First-principles data

r²SCAN+rVV10 predicts that the etch step (*C)2(*CH)CH + HCl(g) → (*C)(*CH)CHCl + *CH (HCl breaking the C-C back bond) on diamond(100)-(2×1):H, one H per dimer carbon atom (1.01 nm² supercell) (remark: charges from the smooth valence density) has a q_Bader(TS) summed over the atoms from the gas of -0.44 e and a summed Bader partial charge of the atoms supplied by the gas (after reaction, before product desorption) of -0.36 e. r²SCAN+rVV10 gives the reaction Zr(NEtMe)4 → Zr(NEtMe)3* + NEtMe* (dissociative adsorption) on bare α-Al2O3(0001) (1.37 nm² cell) (remark: charges from the smooth valence density) a total atomic charge from Bader analysis of the atoms that came from the gas, at the TS of -0.11 e and a total Bader charge of the incoming gas-phase atoms with the products adsorbed of -0.16 e. r²SCAN+rVV10 predicts that the reaction SiH2(NEt2)2 → SiH2(NEt2)* + NEt2* (dissociative adsorption) on bare α-quartz SiO2(0001), closed by siloxane bridges (1.44 nm² cell) (remark: another bond may react more easily; may be largely strain; charges from the smooth valence density) has a total Bader charge of the incoming gas-phase atoms with the products adsorbed of 0.16 e.